Calculated properties

## Pd1 S1(1 0 1) surface in P4₂/mmc, thickness t = 9.1 Å
HISS results
calculated band gap Eg: 1.7 eV
lab value: Pd1 S1 (P42/m): band gap 1.6 eV (approximate, n-type)

## TiIrSi in Pnma
HSE12 results
calculated band gap Eg: 0.0 eV

## Ti2Ru in Cmcm, (010) surface, 19.8 Å film
HSE06 results
calculated band gap Eg: 0.0 eV

## As3 In4 P1 in Pmn2₁
r2SCAN+D3(BJ)-ATM+SOC results
calculated band gap Eg: 0.2 eV

## Li8SnGeO8 in Amm2
evGW0@r2SCAN results
calculated band gap Eg: 6.2 eV

## Al2 C1 Ta3(0 0 1) surface in P4₁32, thickness t = 3.5 Å
WC results
calculated band gap Eg: 0.0 eV

## Co1 Ni1 Pt2(101̄0) surface in R3̄m, thickness t = 7.7 Å
HSE06 results
calculated band gap Eg: 0.0 eV

## Rh4Ni2In2BC in I4/mmm
HSE03 results
calculated band gap Eg: 0.0 eV